Simulation summary

DFT (PBE) gives a neutral selenium vacancy defect (VSe) in NaCl-type tin(II) selenide (Sn-rich limit, 32-atom supercell) (remark: doubtful) a defect formation energy of 1.30 eV.
PBEsol+D3 predicts that a neutral arsenic vacancy defect (VAs) (site 4 of 6) in GaB5As6 (No. 8) (36-site supercell, all Δμ = 0 relative to the elemental phases) (remark: doubtful: it includes the strain energy of another functional's geometry) has a defect formation energy of 5.23 eV.